Computed values

Compound; Space group; System; Functional; Remark; Result
CoCl2(10-14) facet; -; ligand transfer Cl* + HCOOH → HCOO* + HCl, which hands HCOO to a top Co atom (originally bonded to 5 Cl), cell area 1.49 nm²; RPBE//r2SCAN+rVV10; not checked against measurements; "adsorption energy before reaction (negative if bound) -0.23 eV; reaction energy (from the separated reactants to the separated products) 0.47 eV; reaction energy (from the separated reactants to the adsorbed products, before desorption) 0.81 eV; desorption energy of the gaseous product -0.34 eV; reaction energy (from the separated reactants to the separated products, in the surface's lowest form found) 0.54 eV"
aqueous conversion of [Co(O2)(H2O)5]⁺ (octahedral, quintet, ligand bound by 1 O) to [Co(O2)(H2O)4]⁺ (trigonal bipyramidal, quintet, ligand bound by 1 O); -; "balanced by liquid water; ligand, in any protonation state: peroxide"; ωB97M-V/SMD//B3LYP-D4 with no outer waters; "not checked against measurements; a ligand is largely a radical, so the oxidation state is only formal"; standard Gibbs energy change at 25 °C 21.0 kJ/mol
free-standing Hf0.5Zr0.5O2 slab (parent phase: tetragonal P42/nmc, orientation: (112), cation layers: 8); -; cations ordered in alternating Hf and Zr planes, 3 H2O added to each face of the 37 Å² surface cell, Miller indices for a 3.6 × 3.6 × 5.2 Å cell; r2SCAN+rVV10; "not checked against measurements; it may have no barrier to the lower form; only metastable"; "mean bond length of OH bound to 3 cations (at the surface) 2.31 Å; mean Bader charge of OH bound to 3 cations (at the surface) -0.70 e; mean Bader charge of H2O bound to no cations (at the surface) 0.00 e"
monoclinic ZrO2; P21/c; interstitial H next to interstitial O, charge -1, C1 symmetry, local vibrational mode: the 2nd highest of 3, a bend or wag of H across its bond to O; r2SCAN; -; "share of the mode's kinetic energy (on the defect's H) 0.94; share of the mode's kinetic energy (on the defect's O) 0.03"
interstitial H in amorphous In-Zn-O with an In/Zn atomic ratio of 1/3; -; model 3 (153 atoms/cell); HSE06 (relaxed in HSE06) + transition-state theory with r2SCAN prefactors; "a learned potential made the glass; the activation energy is too high, to judge by measurements"; "log10 of the defect's diffusivity in cm²/s (charge +1, at 100 °C) -20.9; log10 of the defect's diffusivity in cm²/s (charge +1, at 200 °C) -16.7; log10 of the defect's diffusivity in cm²/s (charge +1, at 300 °C) -14.0; log10 of the defect's diffusivity in cm²/s (charge +1, at 400 °C) -12.0"
zincblende AlAs; F-43m; tantalum-on-aluminum substitution (TaAl), uncharged, 2 unpaired e⁻; HSE06 (partly with r2SCAN force constants) + T-matrix and Boltzmann transport; "the same calculation in r2SCAN missed its lab check; leaves out scattering by the defect's spin or reorientation"; "lattice thermal conductivity at 300 K (1e17 defects/cm³) 99.3 W/(m K); lattice thermal conductivity at 300 K (1e18 defects/cm³) 93.4 W/(m K); lattice thermal conductivity at 300 K (1e19 defects/cm³) 68.9 W/(m K); lattice thermal conductivity at 300 K (1e20 defects/cm³) 30.5 W/(m K); lattice thermal conductivity at 300 K (1e21 defects/cm³) 9.79 W/(m K)"
a-InGaZnO4 model prepared by cooling at 3 K/ps; -; O atom (bonded to 3 Ga at 1.84 to 1.89 Å), melt-quench model no. 7, without defects; r2SCAN with semicore states; "such values missed their lab check; a learned potential made the glass"; quadrupole coupling C_Q of ¹⁷O 5.08 MHz
NiPdSi; P-62m; r2SCAN structure; r2SCAN with spin–orbit coupling + Boltzmann transport with a constant relaxation time; "the same calculation in r2SCAN missed its lab check on Hall coefficients for a constant mean free path; the mean Hall coefficient's sign depends on the scattering that is assumed"; "ordinary weak-field Hall coefficient at 295 K (negative if electron-like) (field along a) 3.36 ×10⁻¹⁰ m³/C; ordinary weak-field Hall coefficient at 295 K (negative if electron-like) (field along c) -10.2 ×10⁻¹⁰ m³/C; ordinary weak-field Hall coefficient at 295 K (negative if electron-like) (averaged over directions) -1.15 ×10⁻¹⁰ m³/C"
rutile TiO2 with 1 In for Ti and 1 P for Ti in 8 formula units; -; lowest arrangement found, stress-free, space group Cm, the ideal rutile cell's axes a ≤ b, single domain at 0 K and fixed strain; PBEsol; "the same calculation in r2SCAN+rVV10 missed its lab check; the cell is polar, so this may be a frozen ferroelectric's response; undoped rutile TiO2 comes out much too soft"; "lowest principal static permittivity 74.7; middle principal static permittivity 97.5; highest principal static permittivity 147"
non-crystalline LaAlO3; -; reaction La-O + NH3 → La-NH2 + H-O of one molecule with one La-O bond, attack at La in 6-fold O coordination, breaking a typical 2.45 Å bond to O, which has 1 Al and 3 La nearest neighbors and bond angles of 99°, 112° and 121° with that bond; PBE0-D3(BJ) on r2SCAN+rVV10 geometries; a learned potential made the glass; "calculated gap of the cell at Γ (before the molecule comes) 5.87 eV; calculated gap of the cell at Γ (with the molecule beside it, before it reacts) 5.91 eV"
Mo; Im-3m; freestanding 1.78-nm-thick (110)-oriented thin film, 8 atomic layers thick, top surface covered by an ordered nitrogen overlayer at 7.1 atoms nm⁻²; r2SCAN; not checked against measurements; adsorption energy per N atom (against ½ N2, negative if bound, without zero-point energy) -1.65 eV
zincblende Ge0.5Si0.5; -; hafnium-on-germanium substitution (HfGe), μi = μi(pure element) for every species; rev-vdW-DF2 with HSE06 band edges; not checked against measurements; "formation energy with Fermi level in mid gap 2.34 eV; most stable charge with Fermi level in mid gap 0.00 e"
MnI(CO)⁻ formation through loss of neutral CO in DEA to gaseous MnI(CO)2; -; -; PBE0-D3(BJ)//ωB97X-D3(BJ); not checked against measurements; thermochemical threshold energy at 0 K -0.60 eV
elementary step CHNC(CH3)NC* + * → CNC(CH3)NC* + H* on Co(0001); -; -; optB88-vdW//rev-vdW-DF2; the same calculation in rev-vdW-DF2 missed its lab check; activation barrier from the adsorbed reactant 0.27 eV
bare W(110); -; "reaction HfCp(NMe2)3 → C11H22HfN3* + H* (by C-H scission; HfCp(NMe2)3 = (cyclopentadienyl)tris(dimethylamido)hafnium) at a full inhibitor layer of butanethiol (bound by BuSH → C4H9* + S* + ½ H2; 2.7 per nm²), less one molecule per cell,, 1.48 nm² cell"; r2SCAN+rVV10; not checked against measurements; reaction energy (from the separated reactants to the adsorbed products) -1.98 eV
the aqueous cleavage of the Ti-N bond of Ti(OOH)(OH)2-NHTi(OH)3 (a cluster model of titanium nitride in peroxide) by HO2⁻ (keeping its O-O bond); -; 3 further explicit waters, etchant at 1 mol/L, a path on which the metal first binds the new group; LC-ωPBE-D3(BJ)/SMD//B3LYP-D4; "this method missed its lab check; the change with temperature is unreliable; the metal has fewer neighbors than in many solids, so may react far more easily than its film; the metal may hold too few waters; ωB97M-V's barriers on metals are below measured ones; forms with a further bridge, which can be much lower, were left out"; log10 of the Eyring rate per bond in s⁻¹ (80 °C, 1 mol/L of etchant) 7.9